{"compound": "monoclinic Pb4S3Se(100) surface", "space_group": "No. 11", "system": "7.9 Å thick film", "method": "HSE", "surface energy [J/m2]": 0.29}
{"compound": "CaPt2Ga2", "space_group": "I4/mmm", "system": "(100) surface, 8.2 Å film", "method": "r²SCAN", "surface energy [J/m2]": 1.10}
{"compound": "monoclinic BaPtAuBiSb(100) surface", "space_group": "No. 11", "system": "9.8 Å thick film", "method": "HSE12s+SOC", "remark": "doubtful: it includes the strain energy of another functional's geometry", "surface energy [J/m2]": 0.55}
{"compound": "ZrHgS2", "space_group": "C2/c", "system": "(100) surface, 6.2 Å film", "method": "r²SCAN", "surface energy [J/m2]": 0.40}
{"compound": "monoclinic AgH3NBr(010) surface", "space_group": "No. 11", "system": "8.9 Å thick film", "method": "rev-vdW-DF2", "remark": "doubtful: it includes the strain energy of another functional's geometry", "surface energy [J/m2]": 0.18}
{"compound": "Sc2Sb", "space_group": "P4/nmm", "system": "(101) surface, 11.0 Å film", "method": "HISS+SOC", "remark": "doubtful: it includes the strain energy of another functional's geometry", "surface energy [J/m2]": 1.53}
{"compound": "orthorhombic V3AsN(110) surface", "space_group": "No. 63", "system": "11.7 Å thick film", "method": "GGA-PBEsol", "remark": "doubtful: the cells may differ in a second way, such as a distortion that only some of them made, so their differences needn't come from the stated change", "surface energy [J/m2]": 2.09}
{"compound": "pyrite-type RhO2(110) surface", "system": "10.2 Å thick film", "method": "r²SCAN+D3(BJ)-ATM", "surface energy [J/m2]": 2.14}
{"compound": "cubic V2Al3(001) surface", "space_group": "No. 213", "system": "11.6 Å thick film", "method": "r²SCAN+D3(BJ)-ATM", "surface energy [J/m2]": 2.02}
{"compound": "tetragonal YScAgCu(110) surface", "space_group": "No. 99", "system": "11.9 Å thick film", "method": "r²SCAN", "surface energy [J/m2]": 1.16}
{"compound": "trigonal TlGeSbBr6(11-20) surface", "space_group": "No. 149", "system": "10.7 Å thick film", "method": "HSE", "surface energy [J/m2]": 0.08}
{"compound": "rhombohedral AlP3(0001) surface", "space_group": "No. 166", "system": "9.1 Å thick film", "method": "DFT-LDA", "remark": "doubtful: it includes the strain energy of another functional's geometry", "surface energy [J/m2]": 0.58}
{"compound": "tetragonal Ti2RuNi2Al5(101) surface", "space_group": "No. 123", "system": "11.4 Å thick film", "method": "HSE", "remark": "doubtful: it includes the strain energy of another functional's geometry", "surface energy [J/m2]": 2.39}
{"compound": "tetragonal CaLaCo4Ge4(101) surface", "space_group": "No. 123", "system": "7.4 Å thick film", "method": "GGA-PBEsol", "surface energy [J/m2]": 1.59}
{"compound": "trigonal Ru2Rh(10-11) surface", "space_group": "No. 164", "system": "9.2 Å thick film", "method": "OFR2", "remark": "doubtful: it includes the strain energy of another functional's geometry", "surface energy [J/m2]": 3.05}
{"compound": "rhombohedral Al5P2As2Sb(11-20) surface", "space_group": "No. 160", "system": "4.0 Å thick film", "method": "HSE", "surface energy [J/m2]": 0.61}